Computed values

We ran r2SCAN on an O atom (bonded to 3 In and 1 Zn; 3.43 Å from the defect) at an O vacancy with one H 4.6 Å away (charge +1; as H on metal; the missing O was bonded to 1 In and 3 Zn; the metals nearest to the vacant site are Zn at 1.9 Å, Zn at 2.3 Å, In at 2.6 Å, Zn at 2.9 Å and Ga at 3.2 Å) in a-InGaZnO4 (cooling rate 270 K/ps) (remark: such values missed their lab check; a learned potential made the glass; includes a lasting rearrangement of the glass) and found that its ¹⁷O C_Q is 3.06 MHz and its η (EFG) is 0.27.
We ran r2SCAN on an O atom (bonded to 2 In and 1 Ga; 3.81 Å from the defect) at an O vacancy holding two H (charge 0; as two H on metals; the missing O was bonded to 1 In, 1 Ga and 1 Zn; nearest metals Ga at 1.8 Å, Zn at 1.9 Å, In at 2.2 Å, Ga at 3.2 Å and Ga at 3.5 Å) in amorphous In-Ga-Zn oxide (In:Ga:Zn = 3:2:1) (remark: not checked against measurements; a learned potential made the glass; with the core hole its sign may differ) and found that its initial-state O 1s core-level binding energy shift relative to the O average in the defect-free film is 0.16 eV and its initial-state O 1s core-level shift (CLS) from the same atom's binding energy in the pristine structure is 0.10 eV.
When O_i in a-In-Zn-O (In:Zn = 1:3) (at a site where it relaxes in charge state 0 to a peroxide ion, with O–Zn bonds of 1.98, 2.04 and 2.42 Å on one O and 1.98 and 2.04 Å on the other) is calculated with r2SCAN (remark: a learned potential made the glass; not checked against measurements, and a related check on crystals missed; a single hole may be bound too weakly; one site in one model; includes a lasting rearrangement of the glass), the correlation energy U is -0.45 eV.
We ran HSE06-D3(BJ)//r²SCAN+rVV10 on the etch step (*O)SiF3 + ClF3(g) → *OClF2 + SiF4(g) (ClF3 breaking the last Si-O back bond; once the site has reacted with 1 HF) on a-SiO2 surface at a coverage of 4.1 F nm⁻² (initial coordination shell of the reacting Si: 3 F at 1.56, 1.57 and 1.57 Å plus 1 O at 1.61 Å, scissile bond 1.61 Å, supercell area 1.45 nm²) (remark: one edge is a state of the slab's back; one patch of a glass that a learned potential made; one site of one small amorphous model; the surface is metastable, as it has a lower form) and found that its vacuum-aligned lowest unoccupied level of the product slab, free of gaseous products is -4.96 eV.
When randomly placed Cu atoms on Ta sites in Ta2N (space group P-3m1) (12.1 per 100 lattice sites, or 18% of the Ta sites, atoms at rest, averaged over directions) is calculated with PBEsol + Kubo-Greenwood, the residual (zero-temperature) resistivity is 195 micro-ohm cm and the concentration-normalised residual resistivity of the defects is 16 μΩ cm per % of sites.
When N2H4/Mo(110) with 2.3 EtCp nm⁻² preadsorbed (surface cell area 1.75 nm²) is calculated with r²SCAN+rVV10//rev-vdW-DF2 (remark: the same calculation in rev-vdW-DF2 missed its lab check on clean surfaces; the clean surface's cell may differ in width), the change in adsorption energy relative to the clean surface (positive = weaker binding) is 0.75 eV.
When an O atom (neighbours In at 2.16 Å (which has 5 O), In at 2.17 Å (5 O), In at 2.21 Å (5 O), In at 2.31 Å (6 O); 2.88 Å from the defect) at an O vacancy holding two H (charge 0; as two H on metals; the missing O was bonded to 4 In; nearest metals In at 2.2 Å, In at 2.2 Å, In at 2.3 Å, In at 2.4 Å and Ga at 3.7 Å) in a-InGaO (In:Ga = 2:1) is calculated with r2SCAN (remark: not checked against measurements; a learned potential made the glass; with the core hole its sign may differ), the initial-state O 1s core-level binding energy shift relative to the O average in the defect-free film is 0.68 eV and the initial-state O 1s core-level shift (CLS) from the same atom's binding energy in the pristine structure is 0.27 eV.
When the reaction SiH2Cl2* → SiH2Cl* + Cl* on Co/Si-terminated CoSi(100) precovered with 3.2 Me-amd per nm² (1.56 nm² cell, Me-amd: N,N'-dimethylacetamidinate) is calculated with rev-vdW-DF2 (remark: this method missed its lab check on clean surfaces' barriers; the layer rearranges into a lower form than its reference; the layer has a lower arrangement that the search missed), the reverse E_a relative to isolated adsorbed products is 1.24 eV.
We ran HSE06 on r²SCAN geometries on interstitial F at the core of the 30° Shockley partial dislocation with P core atoms in InP (space group F-43m) (Burgers vector 1/6⟨112⟩, line along ⟨110⟩, glide plane (111), core structure: glide set, with its core atoms paired along the line, one defect per 16.7 Å of line) (remark: not checked against measurements) and found that its thermodynamically stable defect charge state at the core, midgap Fermi level is -1 e, its most stable charge state in the bulk with the Fermi level at mid-gap is -1 e and its charge transition level ε(+1/-1) in the bulk, relative to the VBM is 0.38 eV.
We ran r2SCAN on substitutional Si on an Al site near the amorphous Al2O3/amorphous SiO2 interface (z = 0.1 Å into a-Al2O3 (z = 0 at interface 2), bonding neighbors: 4 O) (remark: one site in one model; includes a wider rearrangement of the stack; not converged with the cell's size; the same calculation in HSE06 missed its lab check) and found that its spacing of the (q/q−1) and (q+1/q) charge transition levels, U_eff = ε(q/q−1) − ε(q+1/q), at q = 0 is -2.16 eV.
We ran HSE06 on a complex of a vacant N site and Hf at the Al position (Vac_{N}–Hf_{Al}) in wurtzite AlN (N↑ − N↓ equivalent to 0 μB at q = +2 and 1 μB at q = +1) (remark: the pair isn't bound at some charges) and found that its offset ΔQ of the potential energy curve minima for charge states +2 and +1 is 1.52 amu^½ Å and its ΔR_max between charge states +2 and +1 is 0.14 Å.
We ran r²SCAN+rVV10 on the band of the O-H stretch of hydrogen-bonded OH bonded to two Al and Hf (2 modes per cell) at the reacting site before the step O-H* + O-Hf(OH)3* → (O)2Hf(OH)2* + H2O (earlier: HfCl4 binds at O-H and loses Cl as HCl, then H2O replaces the grafted group's Cl with OH, releasing HCl (three times)) on hydroxylated alpha-Al2O3 (0001) carrying 15.3 × 10¹⁴ bridging OH/cm² (cell area 1.4 nm²) (remark: such values missed their lab check in r2SCAN+rVV10) and found that its intensity-weighted band centre (harmonic) is 3442 1/cm and its ν̃_harm with H replaced by ²H is 2506 1/cm.
When gaseous Ir(hfac) (name: (hexafluoroacetylacetonato)iridium) is calculated with G0W0@ωB97X-D3(BJ)//ωB97X-D3(BJ) (remark: not checked against measurements), the BE of occupied level 19 (levels counted from the highest, degeneracies grouped) is 21.3 eV, the BE of occupied level 20 (levels counted from the highest, degeneracies grouped) is 22.4 eV, the BE of occupied level 21 (levels counted from the highest, degeneracies grouped) is 24.0 eV, the BE of occupied level 22 (levels counted from the highest, degeneracies grouped) is 24.9 eV, the BE of occupied level 23 (levels counted from the highest, degeneracies grouped) is 25.9 eV and the BE of occupied level 24 (levels counted from the highest, degeneracies grouped) is 33.4 eV.
We ran DD-r²SCAN on a vacancy of O next to a vacancy of Zn in wurtzite ZnO (space group P63mc) (net spin 1 μB at charge +1 and 0 μB at charge 0) and found that its ε(+1/0) − E_v is 0.96 eV and its E_c − ε(+1/0) is 2.39 eV.
When the reaction Ge-S + H2 → Ge-H + H-S of one molecule with one Ge-S bond in non-crystalline GeS2 (representative scissile bond of 2.26 Å, attacked Ge center 4-fold coordinated by S, departing S 2-fold by Ge with a bond angle of 82°) is calculated with r²SCAN on r²SCAN+rVV10 geometries (remark: the same calculation in r2SCAN+rVV10 missed its lab check on reaction energies; a learned potential made the glass), the ΔE_r with respect to the isolated gas molecule and the empty glass host (exothermic if < 0) is 0.39 eV.
When Mn substituting for Sc at the coincidence interface of Al3Sc(111) with Ta-terminated WC-type TaN(0001) (one solute atom per 0.87 nm², matched at 1:4 surface cells, rotated by 0°, TaN strained by -1.6% and -1.6%) is calculated with PBEsol (remark: the same calculation in r2SCAN missed its lab check; an idealized interface, with no sites tried inside the TaN; the conductor would break within itself first), the solute-induced change in the work of separation per solute atom in the Rice-Wang model, solute on the TaN side after fracture (negative = embrittling) is 2.05 eV.
We ran r2SCAN on an As vacancy near the interface of Al2O3 on As-terminated In0.5Ga0.5As(001) (6.8 Å into the In0.5Ga0.5As from interface 1, the upper As-terminated (001) face of In0.5Ga0.5As against Al2O3, at a site bonded to 2 Ga + 2 In) (remark: one site in one model; the defect moves or rebonds away from this site; includes a wider rearrangement of the stack; not converged with the cell's size; the same calculation in HSE06 missed its lab check) and found that its spacing of the (q/q−1) and (q+1/q) charge transition levels, U_eff = ε(q/q−1) − ε(q+1/q), at q = -2 is -0.28 eV.
We ran G0W0@ωB97X-D3(BJ)//ωB97X-D3(BJ) on gaseous Mo(EtCp)(CO)2 (name: dicarbonyl(ethylcyclopentadienyl)molybdenum) (remark: not checked against measurements) and found that its BE of occupied level 7 (levels counted from the highest, degeneracies grouped) is 13.3 eV, its BE of occupied level 8 (levels counted from the highest, degeneracies grouped) is 13.6 eV, its BE of occupied level 9 (levels counted from the highest, degeneracies grouped) is 14.0 eV, its BE of occupied level 10 (levels counted from the highest, degeneracies grouped) is 14.2 eV, its BE of occupied level 11 (levels counted from the highest, degeneracies grouped) is 14.3 eV and its BE of occupied level 12 (levels counted from the highest, degeneracies grouped) is 14.4 eV.
We ran r²SCAN on HSE06 geometries on a complex of a vacant O site and Al at the Ge position (Vac_{O}–Al_{Ge}) in α-quartz GeO2 (space group P3_121) (charge 0, spin 1/2, about C1 symmetry, nucleus: O with 2 Ge at 1.74 to 1.75 Å, 3.32 Å from the atom with the most spin) and found that its oxygen-17 quadrupole coupling constant (QCC) is -7.23 MHz and its net spin within the atom's Voronoi cell is 0.013 electrons.
We ran PBE0-D3(BJ) on a saddle from the learned potential OrbMol-v2 on the gas-phase abstraction Rh(Me-amd)(CO)2 + Br → Rh(CH3NC(CH3)NCH2)(CO)2 + HBr (Me-amd: N,N'-dimethylacetamidinate) (remark: not checked against measurements; DFT didn't confirm this saddle) and found that its E_elec(TS) − E_elec(separated reactants) on the doublet surface is -52.5 kJ mol⁻¹.
We ran r²SCAN+rVV10 on a surface Hf atom (bonded to 3 O, 4 F and H; 2.2 Å below the adsorbate-free surface's top heavy atom) beside intact adsorbed SiH3(NiPr2) on fluorinated monoclinic HfO2(-111), with 18.3 F per nm² (coverage 0.76 per nm²) (remark: the surface is metastable, as it has a lower form; a bond of the surface opens) and found that its smallest bonded Hf–O distance is 1.96 Å, its longest Hf–O bond length is 2.25 Å, its smallest bonded Hf–F distance is 2.04 Å, its longest Hf–F bond length is 2.38 Å and its d(Hf–H) is 2.15 Å.
When a Ga atom (neighbours O at 1.86, 1.93 and 1.99 Å; nearest metal Ga at 2.94 Å; 3.07 Å from the defect) with the most spin in its sphere at an O vacancy holding one H (charge 0; as H on metal; the missing O was bonded to 2 Ga and 1 Zn; nearest metals Ga at 1.6 Å, Zn at 2.1 Å, Ga at 2.8 Å, Ga at 3.1 Å and Ga at 3.2 Å) in a-GaZnO (Ga:Zn = 5:1) is calculated with r2SCAN (remark: not checked against measurements; a learned potential made the glass; this method's Ga and In couplings were 30 to 70% too small in two measured radicals; the isotropic part lacks core polarization; this form is never the stable one in HSE06), the isotropic average Tr(A)/3 of the ⁶⁹Ga hyperfine tensor is 3870 MHz, the ⁶⁹Ga hyperfine tensor principal component with the smallest absolute value is 3810 MHz, the ⁶⁹Ga hyperfine principal value (intermediate in magnitude) is 3813 MHz and the ⁶⁹Ga hyperfine coupling A_zz (largest-magnitude principal value) is 3986 MHz.
We ran rev-vdW-DF2 on SiHI2 adsorbed on Si-terminated C54-TiSi2(111) precovered with 10.3 CH3 per nm² (1.36 nm² cell) (remark: this method missed its lab check on clean surfaces; the surface itself rearranges; includes a transfer of charge that depends on the cell, and is probably overstated; the layer has a lower arrangement that the search missed; may include a further rebuilding of the surface; it binds differently on the clean surface) and found that its change in adsorption energy relative to the clean surface (positive = weaker binding) is 1.60 eV.
When a parallel bilayer of GaS sliding from AbbA BccB to AbbA CaaC stacking (at +4% biaxial strain, sites lettered from the bottom, anions in capitals) is calculated with optB86b-vdW (remark: not checked against measurements; this method probably binds layers somewhat too strongly), the binding energy between the layers is 18.85 meV Å⁻², the sliding barrier ΔE is 17.42 meV per unit cell and the energy barrier per unit area for interlayer sliding is 1.442 meV Å⁻².